Calculated properties

optB88-vdW//rev-vdW-DF2 gives the reaction SiBr2I2* → SiBrI2* + Br* on Si-terminated tetragonal WSi2(112) (remark: not checked against measurements; an adsorbate has partly split; a pose with a barely broken bond is lower) a reaction energy (each species adsorbed separately) of -1.05 eV.
DFT-HSE06 gives an O vacancy with added 2 F near the interface of HfO2 on Si(001) (0.3 Å into the amorphous HfO2 from interface 1, the upper (001) face of Si against HfO2) (remark: one site in one model; the defect moves or rebonds away from this site; a nearby site is lower; not checked against measurements) a binding energy (positive if bound) relative to 2 free F atoms (charge 0 before and after) of 9.68 eV, a binding energy (positive if bound) relative to 2 free F atoms (Fermi level at the VBM of Si) of 9.68 eV, a binding energy (positive if bound) relative to 2 free F atoms (Fermi level at mid-gap of Si) of 9.68 eV and a binding energy (positive if bound) relative to 2 free F atoms (Fermi level at the CBM of Si) of 9.68 eV.
PBE0-D3(BJ)//ωB97X-D3(BJ) gives gaseous WF(OH) (name: fluoro(hydroxo)tungsten) (remark: not checked against measurements) an anion vertical detachment energy of 1.30 eV.
PBEsol on rescaled r2SCAN geometries predicts that a pair of substitutional tungsten (replacing copper) and interstitial carbon atoms in copper (Fm-3m) (108-site supercell) (remark: not checked against measurements; only an order of magnitude, with no vibrational entropy) has a log10 of the equilibrium pairing constant (the pairs' concentration over the product of the lone atoms', all per host atom, in dilute solution at 100 °C) of 16.5 and a log10 of the equilibrium pairing constant (the pairs' concentration over the product of the lone atoms', all per host atom, in dilute solution at 400 °C) of 9.5.
harmonic transition-state theory on r2SCAN+rVV10//rev-vdW-DF2 gives *SiFI2 → *SiFI + *I on CoSi2(111) (Si-terminated) (remark: the same calculation in rev-vdW-DF2 missed its lab check on barriers) a log10 of the forward rate constant in s⁻¹ (200 °C) of 13.0, a log10 of the forward rate constant in s⁻¹ (300 °C) of 12.9, a log10 of the forward rate constant in s⁻¹ (400 °C) of 12.8 and a log10 of the backward rate constant in s⁻¹ (300 °C, per site at unit coverages) of 8.3.
RPBE on r2SCAN+rVV10 geometries predicts that one Ca atom on free-standing pristine monolayer 1H-WSe2 (remark: not checked against measurements) has a barrier to pass through the sheet from where it lands of 4.65 eV.
LAK on r2SCAN geometries predicts that ZnO:Ge (P6₃mc) with [Ge] = 5.9×10²⁰ cm⁻³ (1.39% of Zn sites) (periodic array of neutral dopants, at the undoped r2SCAN lattice, no spin-orbit coupling) (remark: not checked against measurements) has a number of free electrons per dopant of 2.
LAK on r2SCAN geometries gives an O atom (neighbours Ga at 1.89 Å (which has 5 O), In at 2.09 Å (5 O), In at 2.16 Å (4 O); 2.68 Å from the defect) at an O vacancy (charge +1; the missing O was bonded to 1 In and 2 Ga; nearest metals In at 2.1 Å, Ga at 2.1 Å, Ga at 2.8 Å, Ga at 3.2 Å and Ga at 3.3 Å) in non-crystalline In–Ga–Zn oxide with [In]:[Ga]:[Zn] = 1:3:2 (remark: a learned potential made the glass; it may ionize in a larger cell; this form is never the stable one in HSE06) a net s spin on the atom (in its PAW sphere) of 0.011 electrons and a net p spin on the atom (in its PAW sphere) of 0.044 electrons.
PBEsol on r2SCAN+rVV10 geometries predicts that a shorted capacitor of polar (Pca21) Hf0.5Zr0.5O2 (001) between W(110) electrodes (8 cation planes thick, ordered alloy, bcc W strained to fit the film, abrupt single-domain model, polarization counted from cubic fluorite, with 1/6 O added for each outermost cation at its top interface, at the bottom electrode) (remark: the same calculation in r2SCAN+rVV10 missed its lab check; includes any change in the interface's bonding) has a change in the electron barrier on polarization switching (pointing away from the electrode minus toward it) of -0.25 eV.
HSE06+rVV10 on r2SCAN+rVV10 geometries gives one Ta atom on a free-standing h-BN sheet, one layer thick, with a 21.8° grain boundary built from 5-7 dislocation cores with N-N bonds (remark: the same calculation in r2SCAN+rVV10 missed its lab check) a binding energy (at its deepest site, against the free atom, positive if bound) of 4.41 eV, an energy relative to the free atom (at the transition state for passing through) of 0.19 eV, an energy relative to an adatom on the pristine sheet (at its deepest site) of -3.73 eV and an energy relative to an adatom on the pristine sheet (at the transition state for passing through) of 0.87 eV.
r2SCAN ΔSCF on r2SCAN+rVV10 geometries gives an N atom (in H6NSi2; bonded to 2 Si, and to Hf of the surface) of reacted trisilylamine (split into SiH3 (on O) and H6NSi2 (on Hf)) on clean m-HfO2(-111) (coverage 0.76 per nm²) (remark: its lab check passed, but had no case like this; other products may be lower) a core-level N 1s binding energy (from the vacuum level of the adsorbate-free surface, calibrated to one measured line) of 401.91 eV.
LAK on r2SCAN geometries predicts that a Ga atom (bonded to 4 O; 4.00 Å from the defect) at interstitial H (charge -1; as H on metal; nearest metals Ga at 1.7 Å, In at 2.3 Å, Ga at 2.5 Å, In at 2.8 Å and In at 3.1 Å) in a-In-Ga-O (cation ratio In:Ga = 1:5) (remark: such values missed their lab check; a learned potential made the glass; usually not the lowest form at this charge) has a quadrupole coupling C_Q of ⁷¹Ga of 10.0 MHz.
DFT-r2SCAN gives an interstitial O2 molecule in amorphous In-Ga oxide (In:Ga = 2:1) (charge 0, as a triplet O2 molecule, with O bonded to no metal, and O bonded to no metal) (remark: a learned potential made the glass) a O-O bond length of 1.209 Å, a highest harmonic wavenumber of the defect's atoms, with the host held of 1536 cm-1 and a mean Bader charge of that O of -0.07 e.
rev-vdW-DF2 gives CH3CHNH_ads on rhodium (111) (remark: this method missed its lab check on binding energies) a harmonic free energy of adsorption at 10 Pa (200 °C) of -0.27 eV, a harmonic free energy of adsorption at 10 Pa (300 °C) of 0.01 eV and a harmonic free energy of adsorption at 10 Pa (400 °C) of 0.28 eV.
r2SCAN+rVV10 predicts that the reaction Hf(NMe2)4 → Hf(NMe2)3* + NMe2* (dissociative adsorption) on bare bixbyite In2O3(111) (1.78 nm² cell) (remark: this method missed its lab check on barriers; a higher saddle may lie on the way; the saddle covers only a later part of the step) has an activation barrier (from the adsorbed state) of 0.95 eV, a transition-state energy (relative to the separated reactants) of -2.41 eV and an overall barrier (largest rise from any state to a later one) of 0.95 eV.
r2SCAN+rVV10 + harmonic transition-state theory on rescaled r2SCAN geometries and vibrations predicts that hydrogen hopping between interstitial positions in platinum dialuminide (Fm-3m) (no tunneling) (remark: not checked against measurements; the saddle has a very soft mode, so its vibrations are rough) has a log10 of the diffusivity in m²/s (100 °C) of -9.4, a log10 of the diffusivity in m²/s (400 °C) of -8.0, a log10 of the diffusivity in m²/s (800 °C) of -7.4, an activation energy of diffusion (Arrhenius slope at 400 °C) of 0.22 eV and a log10 of the diffusion prefactor D0 in m²/s (400 °C) of -6.4.